Q: What does LC-ωPBE-D3(BJ)/SMD//B3LYP-D4 give for acid hydrolysis of the Si–O bond in SiF3-OTi(OH)3 (titanium silicate cluster model) with H3O⁺ in aqueous solution (associative attack at 1 molar etchant, with 3 more water molecules included explicitly) (remark: this method missed its lab check; includes the metal's uptake of water; the metal may hold too few waters; forms with a further bridge, which can be much lower, were left out)?
A: The ΔG(separated reactants → reactant complex) at 25 °C is 3.5 kJ mol⁻¹, the relative Gibbs energy of TS1 (Si-O formation, 25 °C, separated reactants taken as zero) is 28.2 kJ mol⁻¹, the Gibbs energy change from the separated reactants to the first intermediate (adduct) at 25 °C is 17.0 kJ mol⁻¹, the ΔG(separated reactants → TS2) at 25 °C (H transfer) is 18.9 kJ mol⁻¹, the G(INT2, adduct) − G(separated reactants) at 25 °C is 11.3 kJ mol⁻¹ and the free energy of the third transition state (Si-O bond breaking) with respect to the isolated reactants at 25 °C is 37.4 kJ mol⁻¹.

Q: What does ωB97M-V/C-PCM//B3LYP-D4 give for the aqueous cleavage of the Sn-O bond of Sn(OH)3-OSn(OH)2CH3 (a cluster model of a tin-oxo resist) by acid hydrolysis with H3O⁺ (reactants plus 3 explicit H2O, etchant conc. 1 M, hydrolysis route) (remark: this method missed its lab check; includes the metal's uptake of water; the metal may hold too few waters; forms with a further bridge, which can be much lower, were left out)?
A: The ΔG(separated reactants → reactant complex) at 25 °C is -70.3 kJ mol⁻¹, the Gibbs energy of activation Δ‡G from separated reactants (tin–oxygen bond cleavage, T = 25 °C) is -30.7 kJ mol⁻¹ and the ΔGPC relative to isolated reactants (T = 25 °C) is -56.1 kJ mol⁻¹.